Calculated properties

## α-gallium nitride, complex formed by a Fe dopant on a Ga site and a Mg dopant on a Ga site (Fe$_\text{Ga}$–Mg$_\text{Ga}$), charge -1, Cs symmetry, local vibrational mode: the 2nd highest of 3, in a phonon gap
r2SCAN results
share of the mode's kinetic energy (on an N 2.03 Å from the defect's Mg): 0.02
share of the mode's kinetic energy (on a nearby Ga, the 4th highest in share of 4 such): 0.02
angle of the motion from the c axis (for the defect's Mg): 83 degrees

## HZO (HfZrO$_4$) in Pc, complex formed by a Ga dopant on a Hf site and a N dopant on an O site (Ga$_\text{Hf}$–N$_\text{O}$), polar orthorhombic phase, Hf and Zr in alternate (001) planes, charge +3, at a 3-fold site of O, C1 symmetry, local vibrational mode: the highest of 2 found about its light atoms
r2SCAN results
remark: further local modes may be missing
share of the mode's kinetic energy (on the defect's N): 0.56
share of the mode's kinetic energy (on an O 1.31 Å from the defect's N): 0.36
share of the mode's kinetic energy (on an O 1.36 Å from the defect's N): 0.07